Computed values

With ωB97M-V//ωB97X-D3(BJ), we obtain for dissociative electron attachment to gas-phase Sn(SH)₂ producing Sn(SH)⁻ and SH (remark: not checked against measurements) a thermodynamic energy threshold E_thr at 0 K of 1.96 eV.
Calculations on Ga-site Hg (HgGa) in IGZO (space group No. 10) (with its cations ordered, in its lowest form at each charge) with HSE06 (remark: the supercell may bias an open shell's anisotropy; not checked against measurements) yield a Fermi level above EV at which the stable charge state changes between 0 and -1, for a hydrostatic volume change of -1.5% of 1.218 eV, a Fermi level above EV at which the stable charge state changes between 0 and -1, for a hydrostatic volume change of +1.5% of 1.174 eV, a (0/-1) charge transition level above the VBM at -2% biaxial strain in the (001) plane of 1.213 eV, a (0/-1) charge transition level above the VBM at +2% biaxial strain in the (001) plane of 1.145 eV, a CTL (0/-1) referenced to the valence band edge at -1% strain, uniaxial loading along [100] of 1.185 eV and a CTL (0/-1) referenced to the valence band edge at +1% strain, uniaxial loading along [100] of 1.209 eV.
With rev-vdW-DF2, we obtain for scission of surface-bound CH₃C(CH)CH into surface-bound CH₃CCH and CH on the Al/Ni termination of NiAl(110) (remark: not checked against measurements) a reaction energy E_rxn, non-interacting separate adsorbates of 0.14 eV.
With r2SCAN+rVV10, we obtain for an N atom (bonded to 2 C and Mo, and to Si of the surface) of intact adsorbed Mo(NMe2)4 on amorphous Si₃N₄ with NH₂ and NH surface densities of 4.3 and 4.3 nm⁻², respectively (coverage 0.86 per nm²) (remark: one small patch, and a learned potential made the glass; the surface is metastable, as it has a lower form; partly dissociated, with a bond stretched by over 18%; a bond of the surface opens) a bond length d(N-C) of 1.48 Å, a bond length d(N-Mo) of 2.30 Å, a d(N–Si_surf) of 1.82 Å and a height relative to the topmost heavy atom of the surface before adsorption of 0.3 Å.
Calculations on an ordered monolayer of the phosphonic acid C11H23O3P (R-PO(OH)2 → RPO3H* + H*, R = undec-10-enyl, H* on a surface anion) on bare monoclinic HfO2(-111) (2.29 molecules per nm², 1 per cell) with rev-vdW-DF2 (remark: protons moved, so the layer isn't quite the equation's product) yield a number of gauche torsions along the tails, Ng of 0 per cell, a mean molecule–substrate bond count of 3 per molecule and an average O(molecule)–Hf(surface) bond distance of 2.16 Å.
With DD-RSH-CAM, we obtain for Ru in an interstitial position (Ruᵢ) in ceria (cerium dioxide) (remark: a lower state may be missing; less sure for a partly filled d or f shell; r2SCAN misplaces the host's 4f levels; this method missed its lab check) an ε(+3/+4) − Ev of 2.24 eV, an Ec − ε(+3/+4) of 2.90 eV, an ε(+2/+3) − Ev of 2.64 eV and an Ec − ε(+2/+3) of 2.50 eV.
With RPBE, we obtain for diffusion of the W self-interstitial along the (114)[1-10] symmetric tilt grain boundary in C11b WSi2 (remark: not checked against measurements) a defect segregation energy, E_seg, from the WSi₂ bulk to the boundary (negative for attraction) of -5.53 eV.
With r2SCAN-D4/SMD//B3LYP-D4, we obtain for the aqueous cleavage of the Si-H bond of Si(SiH3)(CH3)(OH)-H (a cluster model of silicon with carbon) by F⁻ (3 further explicit waters, etchant at 1 mol/L, associative path) (remark: this method missed its lab check) a G_rel of the reactant complex (RC) at 25 °C, with the infinitely separated reactants set to zero of 15.0 kJ/mol, a G(first intermediate, adduct) − G(separated reactants) at 25 °C of 45.8 kJ/mol, a Gibbs energy of the Si–H cleavage transition state (TS2) at 25 °C measured from the reactants at infinite separation of 71.0 kJ/mol, a relative free energy of the bond-cleaved second intermediate bearing a new group on its center (25 °C, sum of isolated reactants set to zero) of 52.3 kJ/mol and a ΔG(separated reactants → product complex) at 25 °C of -61.9 kJ/mol.
With PBEsol + Boltzmann transport with a constant relaxation time, we obtain for CrGa₄ intermetallic (space group No. 229) (r2SCAN structure) (remark: the same calculation in r2SCAN missed its lab check on Hall coefficients for a constant mean free path; the mean Hall coefficient's sign depends on the scattering that is assumed; may not be converged) an ordinary Hall coefficient R0 in the weak-field limit at 295 K (negative for electron-like carriers) of -11.0 ×10⁻¹⁰ m³/C.
With B2GP-PLYP-D3(BJ)//ωB97X-D3(BJ), we obtain for the gas-phase dissociation AsHEt → AsH + C2H5 (remark: not checked against measurements) a D_0 of 2.34 eV.
With binary-encounter-Bethe (BEB) theory on Hartree-Fock orbitals with an ωB97M-V threshold, we obtain for gaseous SiMe3(O2CH) (name: (formato)trimethylsilane) (remark: not checked against measurements) an electron-impact TICS at 12 eV of 0.162 Å², an electron-impact TICS at 15 eV of 1.06 Å², an electron-impact TICS at 20 eV of 4.32 Å², an electron-impact TICS at 30 eV of 9.58 Å², an electron-impact TICS at 50 eV of 14.3 Å² and an electron-impact TICS at 70 eV of 15.5 Å².
Calculations on NH₃* dissociation to NH₂* and H* on the Ru(0001) surface at a Cp precoverage of 1.3 nm⁻² (1.59 nm² cell) with RPBE//rev-vdW-DF2 yield a forward barrier Ea,fwd, referenced to the adsorbed reactant of 1.29 eV and a reverse barrier referenced to the products adsorbed separately of 1.39 eV.
With LAK on r2SCAN geometries, we obtain for cubic In₂O₃ (space group Ia-3) in which W replaces 3.12% of the In atoms (9.5×10²⁰ cm⁻³) (periodic array of neutral dopants, site beside 6 O, at the undoped r2SCAN lattice, site symmetry 2, no spin-orbit coupling) (remark: not checked against measurements; another form is close in energy, and other methods may prefer it) a mean energy of the second-lowest majority-spin W d level in the conduction band (above the valence band edge) of 4.32 eV, a bottom of the second-lowest majority-spin W d level in the conduction band (above the valence band edge) of 4.11 eV, a top of the second-lowest majority-spin W d level in the conduction band (above the valence band edge) of 4.51 eV, a filling of the second-lowest majority-spin W d level in the conduction band of 0.0 % and a share on W of the second-lowest majority-spin W d level in the conduction band of 53 %.
With PBEsol, we obtain for P21/c monoclinic ZrO₂ with 12.5% Gd and 6.25% Ge cation-site substitution and 3.12% compensating O-site vacancies (stress-free, one quasi-random Zr26Gd4Ge2O62 cell) (remark: not checked against measurements; the polar phase is strongly distorted) an energy relative to the polar o-phase (Pca2_1) of -8.3 meV per formula unit.
With r2SCAN, we obtain for ZnO (P63mc) at a doping level of 2.6×10²¹ cm⁻³ (6.25% substitution of Zn by Be) (periodic array of neutral dopants, at the undoped r2SCAN lattice) (remark: not checked against measurements) a mean lattice strain Δa/a on cell relaxation of -0.987 %, a relative change in lattice parameter c on relaxing the cell of -0.935 %, a fractional change in lattice spacing normal to c if the supercell were relaxed of -1.012 %, a linear lattice dilation per unit dopant density of -3.73 Å3 and a computed shift in band-gap energy when only the dopants' lattice strain is included of 0.043 eV.
Calculations on the surface reaction SiHCl₂_ads → SiHCl_ads + Cl_ads on single-crystal Mo(110) with harmonic transition-state theory on r2SCAN+rVV10//rev-vdW-DF2 (remark: the same calculation in rev-vdW-DF2 missed its lab check on barriers; the saddle is mainly another motion than the bond's breaking) yield a log10 of the rate constant of the forward reaction in s⁻¹ at 200 °C of 12.2, a log10 of the rate constant of the forward reaction in s⁻¹ at 300 °C of 12.3, a log10 of the rate constant of the forward reaction in s⁻¹ at 400 °C of 12.3 and a log10 of the reverse rate coefficient in s⁻¹ per surface site at 300 °C, for unit coverages of the reacting species of 1.4.
With CCSD(T)//ωB97X-D3(BJ), we obtain for the gas-phase dissociative ionization e⁻ + SnMe2(vinyl) → SnMe2⁺ + C2H3 + 2 e⁻ (remark: not checked against measurements) a thermodynamic energy threshold E_thr at 0 K of 9.78 eV.
With transition-state theory on r2SCAN+rVV10, we obtain for the reaction Si-CH3 + HCl → Si-Cl + CH4 of one molecule with one Si-CH3 bond in organosilica glass (SiCOH) with Si:CH3 = 3:1 (model composition Si₃₀C₁₀O₅₅H₃₀) (at one 1.84 Å bond picked as typical, with the attacked Si bonded to 3 O and 1 C, and the leaving C to 3 H and 1 Si at angles of 107°, 113° and 114° to the bond) (remark: not checked against measurements; the glass is a bond-switching model; may be several orders of magnitude too high; no tunnelling or back reaction) a log10 of the rate constant in s⁻¹ from the pre-reaction complex at 25 °C of -23.6 and a decadic logarithm of the rate in s⁻¹, normalised per bond, with the dissolved molecules in equilibrium with 1 bar of gas at 25 °C of -24.0.
With r2SCAN+rVV10, we obtain for rutile-type TiO₂ with 1 substitutional Al on the Ti sublattice and 1 interstitial H per 8-formula-unit cell (lowest arrangement found, stress-free, space group P1, the ideal rutile cell's axes a ≤ b) (remark: not checked against measurements; undoped rutile TiO2 comes out much too soft; includes local shifts around the defects) a polar displacement parallel to a averaged over titanium sites of 0.041 Å, a mean Ti polar displacement along the b axis of 0.003 Å, a c component of the average Ti polar displacement of 0.048 Å and a point-charge polarization with formal ionic charges of 10.6 μC/cm².
Calculations on the vapor-phase conversion of SiCl₄ and Al(C₂H₅)₃ into SiCl₃CH₂CH₃ and Al(C₂H₅)₂Cl by exchange of ligands with PW6B95-D3(BJ)//ωB97X-D3(BJ) (remark: not checked against measurements) yield an enthalpy change from reactants to products at 298 K of -115.6 kJ/mol.
With ωB97M-V/SMD//B3LYP-D4 with no outer waters, we obtain for the aqueous conversion of [Hf(C2F3O2)(OH)3(H2O)2] (distorted octahedral, singlet, ligand bound by 1 carboxyl O) to [Hf(C2F3O2)(OH)3(H2O)3] (capped octahedral, singlet, ligand bound by 1 carboxyl O) (balanced by liquid water; ligand, in any protonation state: trifluoroacetate) (remark: not checked against measurements) a standard Gibbs energy change (ΔG°, 25 °C) of 22.7 kJ/mol.
With ωB97M-V//r2SCAN+rVV10, we obtain for the reaction Ca* + 2 F* + 2 Hacac(g) → Ca vacancy + Ca(acac)2(g) + 2 HF(g) at a top Ca atom (originally bonded to 7 F) on CaF₂ (111) surface (1.52 nm² cell) (remark: r2SCAN+rVV10 missed its lab check on which materials etch) a total reaction energy per atom removed of 5.33 eV.
Calculations on an isolated pair of neutral Ga and Xe atoms (lowest electronic state found, relative to the separate atoms) with scalar-relativistic r2SCAN (remark: not checked against measurements) yield an interaction energy ΔE_int at 1.3 Å of 57.36 eV, an interaction energy ΔE_int at 1.4 Å of 39.96 eV, an interaction energy ΔE_int at 1.5 Å of 28.04 eV, an interaction energy ΔE_int at 1.6 Å of 19.76 eV, an interaction energy ΔE_int at 1.8 Å of 9.908 eV and an interaction energy ΔE_int at 2 Å of 5.012 eV.
Calculations on an isolated pair of neutral Cs atoms (lowest electronic state found, head-on collision, by centre-of-mass energy) with scalar-relativistic ωB97M-V (remark: not checked against measurements) yield a minimum approach distance at an energy of 1000 eV of 0.757 Å and a minimum approach distance at an energy of 3000 eV of 0.540 Å.
With ωB97M-V//r2SCAN+rVV10, we obtain for the reaction O-H* + CoCp(CO)2 → O-Co(CO)2* + CpH (CoCp(CO)2 = dicarbonyl(cyclopentadienyl)cobalt) on amorphous Al₂O₃ with 7.2×10¹⁴ OH/cm² (1.11 nm² cell) (remark: r2SCAN+rVV10 missed its lab check on barriers; includes a surface proton's move; one patch of a glass that a learned potential made; the slab has a lower form) an activation barrier from the adsorbed state of 1.78 eV.
Calculations on ZrO₂:Al (Pca2₁, 6.25% cation-site substitution, 1.56% of O sites vacant for charge balance) ((111) film at +1% biaxial strain, one quasi-random Zr30Al2O63 cell, single domain, axis 1 the long one and 3 along the polarization as counted from fluorite) with PBEsol (remark: not checked against measurements) yield a d33,f (clamped film, out-of-plane) of -0.88 pm/V.
Calculations on randomly placed interstitial O atoms in RhAl (space group Pm-3m) (2.8 per 100 lattice sites) with r2SCAN on PBEsol geometries yield an approximate relative contribution of rhodium to the PDOS at EF of 94 %, an approximate relative contribution of aluminum to the PDOS at EF of 5 % and an approximate relative contribution of oxygen to the PDOS at EF of 2 %.
With r2SCAN-D4//ωB97X-D3(BJ), we obtain for the gas-phase dissociative ionization e⁻ + SeH(vinyl) → Se(vinyl) + H⁺ + 2 e⁻ (remark: not checked against measurements) a thermodynamic energy threshold E_thr at 0 K of 16.62 eV.
Calculations on Ga-site Ge (GeGa) in alpha-gallium(III) oxide with DD-RSH-CAM yield a r_min(Ge–O), charge state q = +1 of 1.85 Å and an off-center displacement of Ge (charge state +1) of 0.07 Å.
With HSE06, we obtain for Ca-Ti co-doped wurtzite Al₀.₇₅Sc₀.₂₅N with 8.33% Ca and 8.33% Ti on the cation sites (stress-free, one quasi-random Al28Sc12Ti4Ca4N48 cell, single domain) (remark: not checked against measurements) a C11 of 285 GPa, a C12 of 145 GPa, a C13 of 127 GPa, a C33 of 202 GPa and a C44 of 96 GPa.
Calculations on Al occupying Ru sites at an asymmetric grain boundary in CsCl-type RuAl (Σ = 27, misorientation 35.4°, boundary planes (1 4̄ 1) and (1̄1 4̄ 5)) (lowest arrangement found, 3.53 antisite atoms per nm²) with PBEsol (remark: not checked against measurements) yield a mean segregation energy E_seg per antisite atom referenced to a substitutional site in bulk RuAl (negative = favorable) of -1.03 eV.
With HSE06, we obtain for V_O defect in amorphous In-Ga-Zn oxide, In/Ga/Zn = 1/1/4 (mean over 3 sites with 1 Ga + 2 Zn around the O site, Fermi level at the conduction band minimum, against ½O2) (remark: a learned potential made the glass; not checked against measurements; some of its traps are shallow in r2SCAN, and may ionise in a larger cell) a defect formation energy E^f[X^q] for q = 0 of 3.77 eV.